formula, space group, method, result
ZnY4Se2S, No. 10, r2SCAN meta-GGA, interband ε2 (3 eV) 5.5; interband ε2 (5 eV) 4.8
FrSbO5H4, No. 2, r2SCAN meta-GGA, electron effective mass 0.45 electron masses